According to r2SCAN with spin–orbit coupling, electrons in CaMg5Bi4 (P-3m1) (remark: The undoped crystal's own electrons and holes change the coefficient by 10 μV/K or more up to 10¹⁹ per cm³ at 300 K, up to 10²⁰ at 600 K and up to 10²⁰ at 900 K, and the second set's often at heavier doping and lower temperature too. Those values hang on the gap, and on giving electrons and holes the same relaxation time. r2SCAN usually makes a gap too narrow. HSE06 gives these bands no gap) has a Seebeck coefficient at 300 K and a carrier concentration of 1e+18 cm⁻³ of -74 μV K⁻¹, a Seebeck coefficient at 300 K and a carrier concentration of 1e+19 cm⁻³ of -179 μV K⁻¹, a Seebeck coefficient at 300 K and a carrier concentration of 1e+20 cm⁻³ of -130 μV K⁻¹ and a Seebeck coefficient at 300 K and a carrier concentration of 1e+21 cm⁻³ of -18 μV K⁻¹.
At the HSE06 with spin–orbit coupling level, holes in orthorhombic potassium metaniobate shows a Seebeck coefficient at 300 K and a carrier concentration of 1e+18 cm⁻³ of 710 μV K⁻¹, a Seebeck coefficient at 300 K and a carrier concentration of 1e+19 cm⁻³ of 512 μV K⁻¹, a Seebeck coefficient at 300 K and a carrier concentration of 1e+20 cm⁻³ of 316 μV K⁻¹ and a Seebeck coefficient at 300 K and a carrier concentration of 1e+21 cm⁻³ of 129 μV K⁻¹.
At the HSE06 with spin–orbit coupling level, holes in Sr3SnTe4 (P4/mmm) shows a Seebeck coefficient at 300 K and a carrier concentration of 1e+18 cm⁻³ of 415 μV K⁻¹, a Seebeck coefficient at 300 K and a carrier concentration of 1e+19 cm⁻³ of 218 μV K⁻¹, a Seebeck coefficient at 300 K and a carrier concentration of 1e+20 cm⁻³ of 51 μV K⁻¹ and a Seebeck coefficient at 300 K and a carrier concentration of 1e+21 cm⁻³ of 53 μV K⁻¹.
According to HSE06 with spin–orbit coupling, holes in KAuSe (Cmcm) has a Seebeck coefficient at 300 K and a carrier concentration of 1e+18 cm⁻³ of 491 μV K⁻¹, a Seebeck coefficient at 300 K and a carrier concentration of 1e+19 cm⁻³ of 296 μV K⁻¹, a Seebeck coefficient at 300 K and a carrier concentration of 1e+20 cm⁻³ of 130 μV K⁻¹ and a Seebeck coefficient at 300 K and a carrier concentration of 1e+21 cm⁻³ of 69 μV K⁻¹.
At the HSE06 with spin–orbit coupling level, electrons in SrCaS6 (C2) shows a Seebeck coefficient at 300 K and a carrier concentration of 1e+18 cm⁻³ of -487 μV K⁻¹, a Seebeck coefficient at 300 K and a carrier concentration of 1e+19 cm⁻³ of -294 μV K⁻¹, a Seebeck coefficient at 300 K and a carrier concentration of 1e+20 cm⁻³ of -139 μV K⁻¹ and a Seebeck coefficient at 300 K and a carrier concentration of 1e+21 cm⁻³ of -70 μV K⁻¹.
At the r2SCAN with spin–orbit coupling level, holes in TaSbO4 (Pnna) shows a Seebeck coefficient at 300 K and a carrier concentration of 1e+18 cm⁻³ of 698 μV K⁻¹, a Seebeck coefficient at 300 K and a carrier concentration of 1e+19 cm⁻³ of 499 μV K⁻¹, a Seebeck coefficient at 300 K and a carrier concentration of 1e+20 cm⁻³ of 302 μV K⁻¹ and a Seebeck coefficient at 300 K and a carrier concentration of 1e+21 cm⁻³ of 117 μV K⁻¹.
At the HSE06 with spin–orbit coupling level, holes in aluminum trihydride (R-3c) shows a Seebeck coefficient at 300 K and a carrier concentration of 1e+18 cm⁻³ of 810 μV K⁻¹, a Seebeck coefficient at 300 K and a carrier concentration of 1e+19 cm⁻³ of 612 μV K⁻¹, a Seebeck coefficient at 300 K and a carrier concentration of 1e+20 cm⁻³ of 413 μV K⁻¹ and a Seebeck coefficient at 300 K and a carrier concentration of 1e+21 cm⁻³ of 214 μV K⁻¹.
According to HSE06 with spin–orbit coupling, holes in Ag2CdGeO4 (I-4) has a Seebeck coefficient at 300 K and a carrier concentration of 1e+18 cm⁻³ of 529 μV K⁻¹, a Seebeck coefficient at 300 K and a carrier concentration of 1e+19 cm⁻³ of 333 μV K⁻¹, a Seebeck coefficient at 300 K and a carrier concentration of 1e+20 cm⁻³ of 152 μV K⁻¹ and a Seebeck coefficient at 300 K and a carrier concentration of 1e+21 cm⁻³ of 41 μV K⁻¹.
At the r2SCAN with spin–orbit coupling level, holes in AgCu2TaS4 (P-42m) shows a Seebeck coefficient at 300 K and a carrier concentration of 1e+18 cm⁻³ of 552 μV K⁻¹, a Seebeck coefficient at 300 K and a carrier concentration of 1e+19 cm⁻³ of 357 μV K⁻¹, a Seebeck coefficient at 300 K and a carrier concentration of 1e+20 cm⁻³ of 183 μV K⁻¹ and a Seebeck coefficient at 300 K and a carrier concentration of 1e+21 cm⁻³ of 69 μV K⁻¹.
According to HSE06 with spin–orbit coupling, electrons in K2AuP (Cmcm) has a Seebeck coefficient at 300 K and a carrier concentration of 1e+18 cm⁻³ of -378 μV K⁻¹, a Seebeck coefficient at 300 K and a carrier concentration of 1e+19 cm⁻³ of -191 μV K⁻¹ and a Seebeck coefficient at 300 K and a carrier concentration of 1e+20 cm⁻³ of -61 μV K⁻¹.
At the HSE06 with spin–orbit coupling level, holes in GaF3 (Cmcm) (remark: The holes are so heavy that they may hop rather than move in bands, which the calculation assumes) shows a Seebeck coefficient at 300 K and a carrier concentration of 1e+18 cm⁻³ of 761 μV K⁻¹, a Seebeck coefficient at 300 K and a carrier concentration of 1e+19 cm⁻³ of 563 μV K⁻¹, a Seebeck coefficient at 300 K and a carrier concentration of 1e+20 cm⁻³ of 365 μV K⁻¹ and a Seebeck coefficient at 300 K and a carrier concentration of 1e+21 cm⁻³ of 174 μV K⁻¹.
According to HSE06 with spin–orbit coupling, electrons in Au3NbTe2Se2 (Cmm2) has a Seebeck coefficient at 300 K and a carrier concentration of 1e+18 cm⁻³ of -575 μV K⁻¹, a Seebeck coefficient at 300 K and a carrier concentration of 1e+19 cm⁻³ of -379 μV K⁻¹, a Seebeck coefficient at 300 K and a carrier concentration of 1e+20 cm⁻³ of -205 μV K⁻¹ and a Seebeck coefficient at 300 K and a carrier concentration of 1e+21 cm⁻³ of -96 μV K⁻¹.
According to r2SCAN with spin–orbit coupling, holes in CaGa4O7 (C2/c) has a Seebeck coefficient at 300 K and a carrier concentration of 1e+18 cm⁻³ of 690 μV K⁻¹, a Seebeck coefficient at 300 K and a carrier concentration of 1e+19 cm⁻³ of 492 μV K⁻¹, a Seebeck coefficient at 300 K and a carrier concentration of 1e+20 cm⁻³ of 292 μV K⁻¹ and a Seebeck coefficient at 300 K and a carrier concentration of 1e+21 cm⁻³ of 85 μV K⁻¹.
According to r2SCAN with spin–orbit coupling, electrons in zinc metasilicate (Ibam) has a Seebeck coefficient at 300 K and a carrier concentration of 1e+18 cm⁻³ of -389 μV K⁻¹, a Seebeck coefficient at 300 K and a carrier concentration of 1e+19 cm⁻³ of -200 μV K⁻¹ and a Seebeck coefficient at 300 K and a carrier concentration of 1e+20 cm⁻³ of -62 μV K⁻¹.
At the HSE06 with spin–orbit coupling level, electrons in Pd3Ga7 (Im-3m) shows a Seebeck coefficient at 300 K and a carrier concentration of 1e+18 cm⁻³ of 2 μV K⁻¹, a Seebeck coefficient at 300 K and a carrier concentration of 1e+19 cm⁻³ of 2 μV K⁻¹, a Seebeck coefficient at 300 K and a carrier concentration of 1e+20 cm⁻³ of 3 μV K⁻¹ and a Seebeck coefficient at 300 K and a carrier concentration of 1e+21 cm⁻³ of 0 μV K⁻¹.
At the HSE06 with spin–orbit coupling level, electrons in Mg(ClO3)2·2H2O (P21/c) shows a Seebeck coefficient at 300 K and a carrier concentration of 1e+18 cm⁻³ of -663 μV K⁻¹, a Seebeck coefficient at 300 K and a carrier concentration of 1e+19 cm⁻³ of -465 μV K⁻¹, a Seebeck coefficient at 300 K and a carrier concentration of 1e+20 cm⁻³ of -271 μV K⁻¹ and a Seebeck coefficient at 300 K and a carrier concentration of 1e+21 cm⁻³ of -108 μV K⁻¹.
At the HSE06 with spin–orbit coupling level, electrons in CaMgSn (Pnma) shows a Seebeck coefficient at 300 K and a carrier concentration of 1e+18 cm⁻³ of -35 μV K⁻¹, a Seebeck coefficient at 300 K and a carrier concentration of 1e+19 cm⁻³ of -41 μV K⁻¹, a Seebeck coefficient at 300 K and a carrier concentration of 1e+20 cm⁻³ of -67 μV K⁻¹ and a Seebeck coefficient at 300 K and a carrier concentration of 1e+21 cm⁻³ of -44 μV K⁻¹.
According to r2SCAN with spin–orbit coupling, electrons in cuprous azide (I41/amd) (remark: The undoped crystal's own electrons and holes change the coefficient by 10 μV/K or more up to 10¹⁸ per cm³ at 900 K, and the second set's often at heavier doping and lower temperature too. Those values hang on the gap, and on giving electrons and holes the same relaxation time. r2SCAN usually makes a gap too narrow. HSE06 gives these bands a gap of 2.03 eV) has a Seebeck coefficient at 300 K and a carrier concentration of 1e+18 cm⁻³ of -446 μV K⁻¹, a Seebeck coefficient at 300 K and a carrier concentration of 1e+19 cm⁻³ of -267 μV K⁻¹, a Seebeck coefficient at 300 K and a carrier concentration of 1e+20 cm⁻³ of -160 μV K⁻¹ and a Seebeck coefficient at 300 K and a carrier concentration of 1e+21 cm⁻³ of -81 μV K⁻¹.
At the r2SCAN with spin–orbit coupling level, electrons in CdZnS2 (I-42d) shows a Seebeck coefficient at 300 K and a carrier concentration of 1e+18 cm⁻³ of -273 μV K⁻¹, a Seebeck coefficient at 300 K and a carrier concentration of 1e+19 cm⁻³ of -107 μV K⁻¹ and a Seebeck coefficient at 300 K and a carrier concentration of 1e+20 cm⁻³ of -28 μV K⁻¹.
At the HSE06 with spin–orbit coupling level, holes in CaSn4Te5 (Immm) shows a Seebeck coefficient at 300 K and a carrier concentration of 1e+18 cm⁻³ of 242 μV K⁻¹, a Seebeck coefficient at 300 K and a carrier concentration of 1e+19 cm⁻³ of 97 μV K⁻¹ and a Seebeck coefficient at 300 K and a carrier concentration of 1e+20 cm⁻³ of 83 μV K⁻¹.
According to HSE06 with spin–orbit coupling, holes in Rb3Sc(OH)6 (R-3c) (remark: The holes are so heavy that they may hop rather than move in bands, which the calculation assumes) has a Seebeck coefficient at 300 K and a carrier concentration of 1e+18 cm⁻³ of 783 μV K⁻¹, a Seebeck coefficient at 300 K and a carrier concentration of 1e+19 cm⁻³ of 585 μV K⁻¹, a Seebeck coefficient at 300 K and a carrier concentration of 1e+20 cm⁻³ of 387 μV K⁻¹ and a Seebeck coefficient at 300 K and a carrier concentration of 1e+21 cm⁻³ of 193 μV K⁻¹.
At the HSE06 with spin–orbit coupling level, electrons in Sr6Si2NF (Fm-3m) shows a Seebeck coefficient at 300 K and a carrier concentration of 1e+18 cm⁻³ of -326 μV K⁻¹, a Seebeck coefficient at 300 K and a carrier concentration of 1e+19 cm⁻³ of -151 μV K⁻¹ and a Seebeck coefficient at 300 K and a carrier concentration of 1e+20 cm⁻³ of -53 μV K⁻¹.
At the HSE06 with spin–orbit coupling level, holes in SrBiF5 (C2/c) shows a Seebeck coefficient at 300 K and a carrier concentration of 1e+18 cm⁻³ of 628 μV K⁻¹, a Seebeck coefficient at 300 K and a carrier concentration of 1e+19 cm⁻³ of 430 μV K⁻¹, a Seebeck coefficient at 300 K and a carrier concentration of 1e+20 cm⁻³ of 232 μV K⁻¹ and a Seebeck coefficient at 300 K and a carrier concentration of 1e+21 cm⁻³ of 55 μV K⁻¹.
According to HSE06 with spin–orbit coupling, electrons in vacancy-ordered double perovskite cesium hexaiodohafnate has a Seebeck coefficient at 300 K and a carrier concentration of 1e+18 cm⁻³ of -670 μV K⁻¹, a Seebeck coefficient at 300 K and a carrier concentration of 1e+19 cm⁻³ of -472 μV K⁻¹, a Seebeck coefficient at 300 K and a carrier concentration of 1e+20 cm⁻³ of -276 μV K⁻¹ and a Seebeck coefficient at 300 K and a carrier concentration of 1e+21 cm⁻³ of -90 μV K⁻¹.